Mo1 Zr5 (C2/m, no. 12) | DFT-PBEsol (remark: without LO-TO splitting) | ω_max(Γ): 197 cm-1
Al1 Mo1 Ti1 (P63/mmc, no. 194) | DFT-HSE06 | density of states N(E) averaged over approximately EF ± 0.2 eV: 0.383 states/eV per atom